Computed values

| formula | case | method | remark | result |
|---|---|---|---|---|
| Si0.5Ge0.5(100)-(2×1), with one Cl on each dimer atom | etch step (*GeCl)(*Si)2SiCl + H(g) → Si-H-Si, with the radical bridging the two atoms whose bond has parted (H• breaking the Si-Si back bond), at a site where one Si atom starts bonded to Cl at 2.05, Si at 2.35, Si at 2.36, Ge at 2.47 Å, 1.22 nm² cell | HSE06-D3(BJ)//r2SCAN+rVV10 | not checked against measurements; one random arrangement of the alloy; the product isn't quite the equation's | best-site reaction energy, ΔE_r, with the separated reactants as the zero of energy -0.88 eV |
| a-Hf2Si2O5N2 | reaction Si-N + HCl → Si-Cl + H-N of one molecule with one Si-N bond, at one 1.7 Å bond picked for a low transition state, with the attacked Si bonded to 3 O and 1 N, and the leaving N to 2 Si and 2 Hf at angles of 88°, 121° and 142° to the bond | r2SCAN+rVV10 | this method missed its lab check on reaction energies; a learned potential made the glass; the search is unsure in glasses with a metal; the attacked bond doesn't fully break | Δ_rE relative to the infinitely separated molecule and glass, negative if exoergic 0.42 eV |
| a-ZnSnO3 | reaction Sn-O + NH3 → Sn-NH2 + H-O of one molecule with one Sn-O bond, at one 2.06 Å bond picked as typical, with the attacked Sn bonded to 6 O, and the leaving O to 2 Zn and 2 Sn at angles of 91°, 98° and 104° to the bond | r2SCAN+rVV10 | this method missed its lab check on reaction energies; a learned potential made the glass; other bonds change too; the search is unsure in glasses with a metal; the attacked bond doesn't fully break; includes a lasting rearrangement of the glass | Δ_rE relative to the infinitely separated molecule and glass, negative if exoergic 1.37 eV |
| hydroxylated beta-Ga2O3 (010) surface with 5.8 terminal and 5.8 bridging OH groups per square nanometre | reaction O-H* + O-Ga(OH)2* → (O)2Ga(OH)* + H2O (condensation; following O-H* + GaMe3 → O-GaMe2* + CH4 and then O-GaMe2* + H2O → O-GaMe(OH)* + CH4 and then O-GaMe(OH)* + H2O → O-Ga(OH)2* + CH4; the grafted Ga is bonded to one O and one OH of the surface), 1.37 nm² cell | rev-vdW-DF2//r2SCAN+rVV10 | not checked against measurements; may be largely strain | overall reaction energy, products separated 1.59 eV; ΔE_r to the adsorbed product state, prior to desorption 0.43 eV; E_des of the gaseous product 1.16 eV |